DFT results

| formula | system | theory | remark | result |
|---|---|---|---|---|
| the aqueous cleavage of the Si-N bond of Si(OH)-NH at a corner of the cage Si4(NH)6, whose other corners bear H (a cluster model of silicon nitride) by HF2⁻ | 3 further explicit waters, etchant at 1 mol/L, direct path with no adduct | ωB97M-V/SMD//B3LYP-D4 | this method missed its lab check | electronic energy of the reactant complex relative to the isolated reactants -55.5 kJ mol⁻¹; electronic energy of the transition state relative to the separated reactants (Si-F forms and Si-N breaks) -38.5 kJ/mol; electronic energy of the post-reaction complex with respect to the separated reactants -166.4 kJ mol⁻¹ |
| amorphous SiO2 bearing 4.1 OH groups per square nanometer | surface O atom (bonded to Si, and to Si of the adsorbate; 0.4 Å below the adsorbate-free surface's top heavy atom) beside the adsorbed product of the step O-SiH(NMe2)2* → O-SiH2(NMe2)* + MeN=CH2 (earlier: SiH(NMe2)3 binds at O-H and loses NMe2 as HNMe2), coverage 0.69 per nm² | r2SCAN on r2SCAN+rVV10 geometries | one small patch, and a learned potential made the glass; the surface is metastable, as it has a lower form; the product may have lower forms | Bader atomic charge q(O) in the electronic ground state -1.62 e; q_Bader(O) with the core hole (hole charge included) -0.90 e |
| gas-phase dissociation SiCl3(NEtMe)⁺ → SiCl3 + NEtMe⁺ (rearranged) | - | ωB97M-V//ωB97X-D3(BJ) | not checked against measurements | ΔE_diss(0 K) 0.94 eV |
| tetragonal HfO2 | La dopant on a Hf site, with the pure elements as reservoirs | rev-vdW-DF2 with HSE06 band edges | not checked against measurements | defect formation energy at mid-gap 1.39 eV; equilibrium charge state for a mid-gap Fermi level -1 e |